Compound & System & Functional & Remark & Binding energy of the Mo 3d5/2 photoemission line (zero at the Fermi level, calibrated using one measured line) [eV] & Mo 3d5/2 CLS relative to the substrate component [eV] \\
\hline
Mo(110) surface with a 1/2 ML (2×1) oxygen overlayer in threefold sites & surface Mo atom (bonded to 2 O and 10 Mo, and to Ge of the adsorbate; 1.1 Å below the adsorbate-free surface's top heavy atom) beside reacted GeH4 (split into GeH3 (on Mo) and H (on Mo)), coverage 0.89 per nm² & PBEsol ΔSCF on r²SCAN+rVV10 geometries & its lab check passed, but had no case like this; other products may be lower & 228.18 & 0.29 \\